DFT-PBEsol gives the (1 1 0) surface of orthorhombic HfSnS$_{4}$ in Imma, orthorhombic (film thickness 5.1 Å) an avg. NN distance r$_{NN}$ of 2.402 Å, a film thickness (nucleus to nucleus) of 3.489 Å and a shortest interatomic distance of 2.369 Å.

optB88-vdW gives orthorhombic V$_{3}$AsP$_{2}$ in Cmcm, orthorhombic a volume of 14.3 Å3/atom.

DFT-HSE06 predicts that orthorhombic Cu$_{3}$BiS$_{3}$ in P2$_{1}$2$_{1}$2$_{1}$, orthorhombic has a calculated largest E$_{g}$ near the Fermi energy of 1.584 eV and a calculated energy gap between occupied and unoccupied states of 1.584 eV. In the lab, Cu3BiS3 (P212121) shows an optical gap of 1.4 eV (direct forbidden Tauc fit, optical absorption).

HSE03 predicts that neutral gallium on the boron site (GaB) in tetragonal GaBSb$_{2}$ in P-4m2, tetragonal (calculated in a cell of 64 atoms) has a calculated energy gap between occupied and unoccupied states of 0.128 eV.

DFT-PBEsol predicts that triclinic Li$_{2}$BaSrB$_{6}$S$_{12}$ in P1, triclinic (remark: doubtful: it includes the strain energy of another functional's geometry) has a formation energy from the elements of -0.91 eV per atom.

DFT-PBE gives the (0 0 1) surface of argutite (GeO$_{2}$) (film thickness 5.8 Å) an ionization potential of 7.92 eV.

DFT-PBE gives a neutral carbon interstitial defect (C$_{i}$) in D019 Mg$_{3}$Cd (calculated in a cell of 24 atoms) a largest atomic shift in the host crystal of 0.109 Å.

RPBE predicts that the (0 0 1) surface of rutile-type SiO$_{2}$ (film thickness 6.7 Å) has a conduction band minimum below the vacuum level of 4.55 eV. In experiments on SiO2 (phase not stated), the electron affinity is 0.9 eV.